Computed values

compound  space group  system  theory  remark  chlorine adsorption energy ΔE_ads per adatom (referenced to ½ Cl2, negative if favorable, without zero-point correction) [eV]
cubic PtAl  P2_13  freestanding 1.22-nm-thick (100)-oriented thin film, 10 atomic planes, top and bottom both Al/Pt-terminated, each 0.92 Å from the next Al/Pt layer inward as cut, ordered overlayer of 4.2 Cl adatoms per nm² on the upper surface  RPBE on rescaled r²SCAN geometries  not checked against measurements  -1.80